Computed values

With DFT-PBEsol, we obtain for Si at the Σ13 (510) symmetric tilt boundary with a [001] tilt axis in bcc molybdenum (1.32 solute atoms per nm²) (remark: the same calculation in r2SCAN missed its lab check) a segregation energy from its most stable site in bulk Mo (negative if bound) (most stable site) of -0.88 eV.